Computed values

Within one-shot HSE06 on r²SCAN+rVV10 orbitals and geometries, a T-phase (P42/nmc) Hf$_{0.5}$Zr$_{0.5}$O$_2$ (001) film with 2 layers of metal ions and vacuum on both sides (indexed on a 3.6 × 3.6 × 5.2 Å cell, Hf and Zr in alternate planes, with 2 H2O taken up on each face per 26 Å² cell) (remark: the same calculation in r2SCAN+rVV10 missed its lab check; it may have no barrier to the lower form; the bare film was held to its symmetry; only metastable) is found to have an energy change from the bare film (per H2O taken up, negative if favorable) of -0.834 eV.